Simulation summary

[MS-B86bl] Na4TlI5 [Immm], (010) face, 9.9-Å-thick slab: electron affinity = 2.08 eV
[DFT (r2SCAN)] CsCdAs, film, in (100) orientation,, about 9 Å thick, orientation given in the ordered crystal's axes, with bismuth in place of the outermost arsenic: electron affinity = 2.40 eV
[TASK] Ca2MgSbBi [Cmc21], (100) surface, 9.4 Å film: electron affinity = 2.05 eV
[EV93] AcScTeO6 [P312], (11-20) face, 8.0-Å-thick slab: electron affinity = 3.49 eV
[MGGAC] HfS2 [R-3m], 2D sheet, number of layers: 1: electron affinity = 5.18 eV
[DFT (PBEsol)] InGa2Al2N5 [I4mm], (110) face, 4.3-Å-thick slab: electron affinity = 3.76 eV
[r2SCAN+D3(BJ)-ATM] Sn5S6Se4 [C2/m], 2D sheet, 2 ML: electron affinity = 5.17 eV
[DFT (r2SCAN)] SrIn2I4 [C2/m], (100) face, 6.1-Å-thick slab: electron affinity = 3.08 eV
[HISS] CaMgSb2 [Pmmn], (100) face, 4.4-Å-thick slab: electron affinity = 3.71 eV
[HISS+SOC] La2SnSe5 [Pbam], (100) surface, 4.0 Å film (remark: doubtful: this k-mesh is coarse for a metal): electron affinity = 4.97 eV
[DFT (r2SCAN)] Ca2CdAsSb [Cmc21], (100) face, 6.6-Å-thick slab: electron affinity = 3.61 eV
[hybrid DFT (HSE06)] Zn2SeTe [Cm], (010) face, 10.4-Å-thick slab: electron affinity = 3.35 eV